[PBE+U] GdMo2Co10 (space group Immm): a = 4.678 Å, b = 8.437 Å, unit-cell edge length c = 8.448 Å
[PBE+U] Cs2AgNi3F12 (space group R-3m): ΔH_f = -2.25 eV atom⁻¹